Simulation summary

amorphous In-Zn oxide (In:Zn = 1:5), O atom (bonded to 1 In and 3 Zn; 2.95 Å from the defect) at an O vacancy (charge +2; the missing O was bonded to 2 In and 2 Zn; nearest metals In at 2.2 Å, Zn at 2.2 Å, In at 2.4 Å, Zn at 2.5 Å and Zn at 3.2 Å)
functional: r²SCAN
remark: such values missed their lab check; a learned potential made the glass; the structure isn't a minimum in HSE06
C_Q(¹⁷O): -1.79 MHz
asymmetry parameter η of the electric field gradient tensor: 0.34

aqueous oxidation of the SiHF-Si back bond at an edge site of an H-capped Si10 cluster modelling silicon (100), by H2O2 with F⁻, stepwise oxidation by 1 molar preassociated etchant with 3 added explicit waters
functional: ωB97M-V/SMD//B3LYP-D4
remark: this method missed its lab check; the change with temperature is unreliable; B3LYP-D4 and ωB97M-V disagree, so the saddle may be misplaced
Δ‡G at 80 °C (greatest increase from the reactants or any preceding local minimum, counting those off the path): 73.9 kJ mol⁻¹
log10 of the Eyring rate constant per bond (s⁻¹) at 80 °C and 1 M preassociated etchant: 1.9

isolated Ni adatom on strained Rh(111) (in-plane εxx = εyy = −1.5%)
functional: r2SCAN+rVV10
remark: not checked against measurements; functionals disagree on its spin; the slab's magnetism may be an artefact
Ea for hopping along the fast-diffusion direction: 0.185 eV

adsorbate-free Mo(110), O atom (bonded to C and Ru, and to Mo of the surface; one of 3 alike) of intact adsorbed Ru(acac)3, coverage 0.65 × 10¹⁴ cm⁻²
functional: r2SCAN+rVV10
remark: partly dissociated, with a bond stretched by over 18%; at best metastable, as a reacted form is lower
interatomic distance between bonded O and C atoms: 1.41 Å
interatomic distance between bonded O and Ru atoms: 2.06 Å
O(adsorbate)-Mo(surface) bond distance: 2.08 Å
Δz above the uppermost heavy atom of the adsorbate-free surface: 1.9 Å

hydroxylated m-ZrO2(-111) (4.5 bridging OH nm⁻²), reaction O-H* + ZrBr4 → O-ZrBr3* + HBr (first ligand exchange), cell cross-section 1.33 nm² parallel to the surface
functional: transition-state theory on ωB97M-V//r2SCAN+rVV10
remark: r2SCAN+rVV10 missed its lab check on barriers; the products lie above the transition state
log10[k(100 °C)/s⁻¹], starting from the adsorbed state: 0.2
log10[k(200 °C)/s⁻¹], starting from the adsorbed state: 2.7
log10[k(300 °C)/s⁻¹], starting from the adsorbed state: 4.3
log10[k(400 °C)/s⁻¹], starting from the adsorbed state: 5.5

wurtzite CdSe, Ir atom occupying a Cd lattice site
functional: DD-RSH-CAM
remark: a charge may not be stable
highest stable charge q: 2 e

beta-Si3N4 (P63/m), Ti-C pair (Ti_Si–C_Si), most stable geometry for each charge state
functional: r²SCAN
remark: not checked against measurements
relaxation volume of the defect with charge -1, electron chemical potential at the VBM: 2.7 Å3
defect relaxation volume in charge state -1 at EF = E_CBM: 0.4 Å3

reaction Co(tmeda)Cl2* → Co(tmeda)Cl* + Cl* on Si-terminated CoSi2(111) precovered with 8.1 H per nm², 1.49 nm² cell, tmeda: tetramethylethylenediamine
functional: harmonic transition-state theory on rev-vdW-DF2
remark: this method missed its lab check on clean surfaces' barriers; the layer has a lower arrangement that the search missed; the barrier may be far too high, as the path may not begin at the reactant's lowest pose; the barrier may be far too high, as the top wasn't joined to the reactant; no saddle, as the path falls straight to the products; may be too fast, as any rise to the separated fragments isn't counted
decadic logarithm of the reactive sticking coefficient at 300 °C in the absence of blocking by the layer: 0.0

atomic N on the Mo/Si-terminated tetragonal MoSi2(110) surface, the most weakly bound atom of an adsorbed layer of 9.3 N atoms/nm² (5 per cell), with the others left on the surface, most stable site
functional: rev-vdW-DF2
remark: the layer reconstructs the surface, and other reconstructions may be lower; metastable, as a structure with another adatom moved lies lower
smallest of the three nitrogen vibration frequencies in the rigid-lattice approximation: 371 1/cm
middle of the three vibrational frequencies of N (host atoms fixed): 455 1/cm
largest of the three nitrogen vibration frequencies in the rigid-lattice approximation: 943 1/cm

adsorbed tungsten atom on freestanding single-layer WSe2 (2H phase) under a biaxial tensile strain of 4%
functional: HSE
remark: the adatom has sunk in, nearly as a split interstitial; the same atoms are lower as another defect; not checked against measurements
binding energy of the free neutral atom to the sheet (positive if bound): 2.22 eV

α-BeO, F atom occupying an O lattice site, M_tot = 1 μ_B at q = -2, M_tot = 0 μ_B at q = -3, metastable state at q = -3
functional: HISS
remark: one charge is never the lowest (negative U); such values missed their lab check
FWHM at 0 K of the luminescence from hole capture by a centre of charge -3: 0.71 eV

amorphous GaZnO_x (Ga/Zn = 2/1), O atom (bonded to 3 Ga; 2.87 Å from the defect) at an O vacancy holding one H (charge +1; as H on metal; the missing O was bonded to 3 Ga; nearest metals Ga at 1.8 Å, Ga at 1.9 Å, Ga at 2.8 Å, Ga at 3.5 Å and Ga at 3.7 Å)
functional: r²SCAN
remark: such values missed their lab check; a learned potential made the glass; includes a lasting rearrangement of the glass
C_Q(¹⁷O): 6.72 MHz
asymmetry parameter η of the electric field gradient tensor: 0.11

In-Ga-Zn oxide (amorphous, 5:1:6 metal atomic ratio), O atom (bonded to 4 Zn; 3.97 Å from the defect) at an O vacancy with one H 2.7 Å away (charge -1; as H on metal; the missing O was bonded to 2 In and 2 Zn; the metals nearest to the vacant site are In at 1.7 Å, Zn at 1.9 Å, In at 2.0 Å, Zn at 2.7 Å and Ga at 3.6 Å)
functional: r²SCAN
remark: such values missed their lab check; a learned potential made the glass; it may ionize in a larger cell; metals trap two of the electrons, and in HSE06 such forms are almost never as stable as charge +1
C_Q(¹⁷O): 2.39 MHz
asymmetry parameter η of the electric field gradient tensor: 0.27

otherwise clean GaP(110) surface, reaction H2(g) + Cl* → H* + HCl(g) (exchange with a surface group; the molecule's H atom bonds to the surface group's Cl atom, and the rest of the molecule stays on the surface) at a surface Ga atom, one P neighbour carrying H, 1.25 nm² slab cell
functional: RPBE//r2SCAN+rVV10
remark: not checked against measurements; the saddle covers only part of the step
energy barrier from the path's initial state: 0.74 eV
ΔETS (vs. separated reactants): 0.80 eV
reverse barrier (from the adsorbed state): 0.74 eV
effective barrier with desorption included (largest climb from any state to a later one along the reaction path): 0.81 eV

bare monoclinic HfO2(001), ordered monolayer of the carboxylic acid C7HF5O2 (R-COOH → RCOO* + H*, R = pentafluorophenyl, H* on a surface anion), 1.9 molecules per nm², 1 per cell
functional: BEEF-vdW on rev-vdW-DF2 geometries
remark: this kind of calculation missed its lab check; such changes were mostly too negative; the surface may rebuild to a lower form; the reference surface relaxed to a lower form
work function change upon coating (vacuum level shift, no band bending): -0.91 eV

GeS2 with an amorphous structure, one NH3 molecule, at the top of the barrier in one periodic cell's bottleneck, closest contact 2.41 Å between H of the gas and S of the glass, opening centred 2.59 Å from the nearest atom of the undisturbed structure
functional: r2SCAN+rVV10
remark: a learned potential made the glass; one of the path's saddles is unconfirmed, so the barrier may be too low; a lower path may be missing
net Bader charge on the molecule: 0.05 e
maximum intramolecular bond distance: 1.019 Å
max. atomic displ. (host atoms): 0.76 Å
glass-network distortion energy ΔE_dist: 0.26 eV

AlRh (Pm-3m), Mn atom occupying an Al lattice site
functional: RPBE on r2SCAN geometries
remark: not checked against measurements
dissolution energy of Mn with elemental bulk Mn and Al as reference states: 1.15 eV

monoclinic (P21/c) HfO2 with N on 3.12% of the anion sites and compensating vacancies on 1.56% of the O sites, clamped to the polar phase's (111) plane at 0% biaxial strain, in its own lowest orientation, Hf32O61N2 cell
functional: r²SCAN
remark: not checked against measurements; the monoclinic phase is strongly distorted
energy above the polar Pca2_1 film: 20.9 meV per formula unit

beryllium-doped 4H-SiC (P6_3mc) containing 1.3×10²¹ cm⁻³ of substitutional Be_C (2.78% of that sublattice), periodic neutral impurity centers of 3m symmetry, pseudo-cubic site with a first shell of 4 Si, pristine r2SCAN lattice vectors, non-SOC calculation
functional: LAK on r2SCAN geometries
remark: not checked against measurements; another form is close in energy, and other methods may prefer it; the valence band edge is ill-defined
computed mean energy of the lowest majority-channel dopant-induced gap band relative to the valence-band maximum: 0.16 eV
computed E_min(IB, majority spin) − E_VBM for the lowest in-gap impurity band: -0.20 eV
computed lowest spin-majority gap impurity band, upper edge above the VBM: 0.73 eV
occupancy of the lowest majority-spin impurity band in the band gap: 100 %
Be site-projected fraction of the lowest majority-channel impurity band in the gap: 24 %
Be-neighbor weight of the lowest impurity band in the majority-spin gap: 28 %

polar orthorhombic Hf0.5Zr0.5O2 (space group Pca2_1) with 12.5% of the cations replaced by Ta and 6.25% of the anions replaced by N, fully relaxed, single Hf14Zr14Ta4O60N4 SQS
functional: r2SCAN+rVV10
mean BEC of Ta: 6.11 e
mean BEC of Hf: 5.27 e
mean BEC of Zr: 5.39 e
mean BEC of O: -2.68 e
mean BEC of N: -3.24 e

ZnTe, In atom occupying a Zn lattice site, +1 charge state, 1 × 10²⁰ defects per cm³, excluding phonon scattering by free carriers
functional: r2SCAN + T-matrix and Boltzmann transport
remark: this method missed its lab check on dopants that give free carriers; the defect's scattering is probably a little low; the change in the bonds probably reaches beyond the atoms calculated
lattice thermal conductivity at room temperature with defect scattering from force-constant changes only: 17.1 W/m-K

Ru(Me-amd)(CO)2 adsorbed on Ru(10-15) precovered with 17.7 Si per nm², 1.69 nm² cell, Me-amd: N,N'-dimethylacetamidinate
functional: rev-vdW-DF2
remark: this method missed its lab check on clean surfaces; the surface itself rearranges; the layer rearranges into a lower form than its reference; the layer is metastable
formation energy referenced to solid Ru and gas-phase CH4, NH3, H2O and H2: 5.42 eV
change in adsorbate binding energy from the clean surface (positive = weakened, negative = strengthened): 1.41 eV

[Ga(C2O4)3]³⁻ trianion in the aqueous phase, octahedral, singlet, ligand bound by 6 carboxyl O; ligand, in any protonation state: oxalate
functional: B3LYP-D4/C-PCM with no outer waters
zero-point vibrational energy: 209.6 kJ mol⁻¹
number of atoms directly bonded to the gallium atom: 6

ZnSe, P atom occupying a Se lattice site, total spin moment of 0 μB in the +1 charge state and 1 μB in the 0 charge state
functional: DD-r2SCAN
(+1/0) charge transition level above the VBM: 0.24 eV
(+1/0) charge transition level below the CBM: 2.56 eV